First-principles data

rev-vdW-DF2 gives H2O on C6H6-precovered Mo(110) (1.7 C6H6/nm²) (1.75 nm² of surface per periodic cell) (remark: this method missed its lab check on clean surfaces; the clean surface's cell may differ in width) a change in adsorption energy from the clean surface (positive if weaker) of 0.05 eV. RPBE//rev-vdW-DF2 predicts that CH3 adsorbed on Ru(0001) precovered with 3.1 Me-amd per nm² (1.59 nm² cell, Me-amd: N,N'-dimethylacetamidinate) (remark: the same calculation in rev-vdW-DF2 missed its lab check on clean surfaces; the clean surface's cell may differ in width) has a change in adsorption energy from the clean surface (positive if weaker) of 1.11 eV. optB88-vdW//rev-vdW-DF2 predicts that Rh(acac)(CO)2 on O-covered Rh(211) at 7.9 O per nm² (1.78 nm² cell, acac: acetylacetonate) (remark: the same calculation in rev-vdW-DF2 missed its lab check on clean surfaces; the surface itself rearranges; an adsorbed state may be short-lived; it binds differently on the clean surface) has a change in adsorption energy from the clean surface (positive if weaker) of 2.22 eV.